Compound & Symmetry & System & Method & Remark & Result \\
\hline
V2CoNiSi2 & P-4m2 & +0.5% biaxial strain in the (001) plane & mBEEF & - & near-Fermi-level density of states (DOS, window half-width ≈ 0.2 eV) 0.512 states/eV per atom; maximum local spin moment 0.648 μB \\
ZnPbSe2 & P4/mmm & keeping the PbCdSe2 lattice & r2SCAN & - & near-Fermi-level density of states (DOS, window half-width ≈ 0.2 eV) 0.203 states/eV per atom; Fermi velocity averaged over the Fermi surface 6.516 10⁵ m/s \\
Al2CoTi & P4/mmm & - & TPSS & - & near-Fermi-level density of states (DOS, window half-width ≈ 0.2 eV) 0.742 states/eV per atom; Fermi velocity averaged over the Fermi surface 3.212 10⁵ m/s \\
Al3Pt2Nb & P4/mmm & - & PBEsol & - & near-Fermi-level density of states (DOS, window half-width ≈ 0.2 eV) 0.429 states/eV per atom; Hill-averaged shear modulus GH 57.04 GPa; VRH-averaged elastic modulus E 155.0 GPa; elastic constant C11 238.3 GPa; elastic constant C12 152.6 GPa; elastic constant C13 157.5 GPa \\
Al4NiGd2Si2 & I4/mmm & - & r2SCAN & - & near-Fermi-level density of states (DOS, window half-width ≈ 0.2 eV) 0.345 states/eV per atom; spin polarization near the Fermi level -13.51 %; maximum local spin moment 6.857 μB \\
IrErSi3 & I4mm & +1.6% axial strain along [001] at fixed cross-section & PBEsol+SOC & - & near-Fermi-level density of states (DOS, window half-width ≈ 0.2 eV) 1.357 states/eV per atom; maximum local spin moment 2.347 μB; largest absolute orbital contribution to an atom's magnetic moment 3.593 μB \\
ZnAsP & P3m1 & keeping the ZnSbP lattice & TM & doubtful: the cell isn't fully relaxed & near-Fermi-level density of states (DOS, window half-width ≈ 0.2 eV) 0.344 states/eV per atom; Fermi velocity averaged over the Fermi surface 8.040 10⁵ m/s \\
PdPt5Ti4 & P4/mmm & - & r2SCAN & - & near-Fermi-level density of states (DOS, window half-width ≈ 0.2 eV) 1.049 states/eV per atom \\